Calculated properties

* Ge₃Cl₂Br₄ [P3̄m1, trigonal], (0001) in-plane biaxial strain of +2.4%: rev-vdW-DF2 calculated electronic band gap 2.14 eV
* NbMoSeTe3 [P-6m2], -2.25% uniaxial strain along [1-100]: LDA calculated electronic band gap 0.00 eV
* Ti₆TaAl₅ [Cmmm, orthorhombic]: WC calculated electronic band gap 0.00 eV
* C₁₀H₁₀Cl₄N₂Pt [C2/m, monoclinic]: evGW0@r2SCAN calculated electronic band gap 3.16 eV